Computed values

At the r²SCAN level, AlGa2N3 (Imm2) (+1.5% biaxial strain in the (001) plane, other dimensions held) shows a mean electronic relative permittivity of 5.115 and a long-wavelength refractive index (mean over directions) of 2.262.